According to LAK on r²SCAN geometries, an O atom (bonded to 1 In and 3 Zn; 3.97 Å from the defect) at an O vacancy holding one H (charge -1; as H on metal; the missing O was bonded to 1 In and 3 Zn; nearest metals Zn at 1.6 Å, Zn at 1.8 Å, In at 2.0 Å, Zn at 2.1 Å and Zn at 3.5 Å) in amorphous In-Ga-Zn oxide (In:Ga:Zn = 1:1:4) (remark: such values missed their lab check; a learned potential made the glass; it may ionize in a larger cell; metals trap two of the electrons, and in HSE06 such forms are almost never as stable as charge +1) has a quadrupole coupling C_Q of ¹⁷O of -3.63 MHz.
At the HSE06 on r²SCAN geometries level, an O atom (bonded to 3 Ga and 1 Zn; 3.61 Å from the defect) at an O vacancy holding one H (charge +1; as H on metal; the missing O was bonded to 2 In and 1 Ga; nearest metals Ga at 1.8 Å, In at 2.3 Å, In at 2.4 Å, Ga at 3.3 Å and Zn at 3.4 Å) in amorphous InGaZnO4 of low density (4.75 g/cm³) (remark: such values missed their lab check; a learned potential made the glass) shows a quadrupole coupling C_Q of ¹⁷O of -1.92 MHz.
At the HSE06 on r²SCAN geometries level, an O atom (bonded to 2 In and 2 Zn; 2.82 Å from the defect) at an O vacancy holding one H (charge +1; as H on metal; the missing O was bonded to 1 In and 3 Zn; nearest metals Zn at 1.9 Å, Zn at 1.9 Å, Zn at 2.5 Å, In at 2.7 Å and In at 3.3 Å) in amorphous indium-zinc oxide (1:3 In:Zn) (remark: such values missed their lab check; a learned potential made the glass; the structure isn't a minimum in HSE06) shows a quadrupole coupling C_Q of ¹⁷O of 3.42 MHz.
At the LAK on r²SCAN geometries level, an O atom (bonded to 1 Ga and 2 Zn; 3.03 Å from the defect) at an O vacancy (charge 0; the missing O was bonded to 2 Ga and 2 Zn; nearest metals Ga at 1.6 Å, Ga at 1.7 Å, Zn at 2.6 Å, Zn at 2.8 Å and Zn at 3.3 Å) in amorphous gallium-zinc oxide (1:2 Ga:Zn) (remark: such values missed their lab check; a learned potential made the glass; includes a lasting rearrangement of the glass) shows a quadrupole coupling C_Q of ¹⁷O of 4.28 MHz.